DFT results

PBEsol Born charges predicts that the cell's unreacted O-H bonds (3, held in place) around the step O-H* + O-Hf(NEtMe)3* → (O)2Hf(NEtMe)2* + HNEtMe (earlier: Hf(NEtMe)4 binds at O-H and loses NEtMe as HNEtMe) on SiO2 (amorphous, surface OH: 4.1 nm⁻²) (1.5 nm² supercell) (remark: not checked against measurements; one small patch, and a learned potential made the glass; the product may have lower forms; rough, from few k-points) has a summed infrared intensity of their stretches (after the step, field normal to the surface) of 27 km/mol.
PBEsol Born charges predicts that the cell's unreacted Si-H bonds (9, held in place) around the step SiH3* → SiH* + H2(g) (at two bonded surface atoms (Si-SiH3 and Si-H)) on otherwise H-covered Si(110) (1.3 nm² cell) (remark: not checked against measurements; rough, from few k-points) has a summed infrared intensity of their stretches (before the step, field normal to the surface) of 57 km/mol.
PBEsol Born charges predicts that the cell's unreacted Si-H bonds (1, held in place) around the step Si-H* + Hf(NMe2)4 → Si-Hf(NMe2)3* + HNMe2 on hydrogen-covered (100) face of Si0.5Ge0.5 (2×1 phase, one H bound to each dimer atom) (1.2 nm² supercell) (remark: not checked against measurements; one random arrangement of the alloy; rough, from few k-points) has a summed infrared intensity of their stretches (before the step, field normal to the surface) of 13 km/mol.
PBEsol Born charges gives the cell's unreacted Ge-H bonds (4, held in place) around the step O-H* + Hf(NEtMe)4 → O-Hf(NEtMe)3* + HNEtMe on fully passivated Ge(100)-2×1 with one OH on each dimer atom along one side of the row and one H on each along the other (1.3 nm² supercell) (remark: not checked against measurements; rough, from few k-points) a summed infrared intensity of their stretches (before the step, field normal to the surface) of 77 km/mol.
PBEsol Born charges gives the cell's unreacted N-H bonds (22, held in place) around the step N-H* + SiMe2(NMe2)2 → N-SiMe(NMe2)2* + CH4 on β-Si3N4(0001) surface terminated with 6.0 NH2 and 6.0 NH per nm² (1.5 nm² supercell) (remark: not checked against measurements; rough, from few k-points) a summed infrared intensity of their stretches (before the step, field normal to the surface) of 230 km/mol.
PBEsol Born charges gives the cell's unreacted O-H bonds (11, held in place) around the step O-H* + O-HfCl3* → (O)2HfCl2* + HCl (earlier: HfCl4 binds at O-H and loses Cl as HCl) on surface-hydroxylated α-Al2O3(0001) with bridge-bonded OH at an areal density of 15.3 nm⁻² (1.4 nm² supercell) (remark: not checked against measurements; the product may have lower forms; rough, from few k-points) a summed infrared intensity of their stretches (after the step, field normal to the surface) of 53 km/mol.